According to WC, HfZrCu [I4mm] (remark: doubtful: it includes the strain energy of another functional's geometry) has a formation energy per atom of -0.16 eV per atom.
At the DFT (PBEsol) level, TiVO4 [Pmc21] (remark: doubtful: it includes the strain energy of another functional's geometry) shows a formation energy per atom of -2.67 eV per atom.
At the PET-MAD-S 1.6 (machine-learned potential) level, ordered LaAg2Al0.5Ga0.5 [R-3m] shows a formation energy per atom of -0.29 eV per atom.
According to DFT (r2SCAN), In2AsPO8 [C2] (remark: doubtful: it includes the strain energy of another functional's geometry) has a formation energy per atom of -1.79 eV per atom.
According to MACE-MPA-0 (machine-learned potential), WTaS3Se [Cm] (remark: doubtful: it includes the strain energy of another functional's geometry) has a formation energy per atom of -0.84 eV per atom.
At the SevenNet-l3i5 (machine-learned potential) level, WTaCuAl5 [P4/mmm] shows a formation energy per atom of -0.19 eV per atom.
According to DFT (PBEsol), Rb3CrCl6 [I4/mmm] has a formation energy per atom of -1.61 eV per atom.
According to DFT (LDA), AgGaOSe [R3m] has a formation energy per atom of -0.57 eV per atom.
At the MACE-MPA-0 (machine-learned potential) level, Cr2Fe2C [P4/mmm] shows a formation energy per atom of 0.12 eV per atom.
At the SCAN level, ordered TaW0.5Mo0.5Si4 [Cmm2] shows a formation energy per atom of -0.35 eV per atom.
According to PBE+U, Cs2K4Mn2O7 [Pc] has a formation energy per atom of -1.74 eV per atom.
According to DFT (PBEsol), Fe2Pt3Ni3 [P4mm] has a formation energy per atom of -0.12 eV per atom.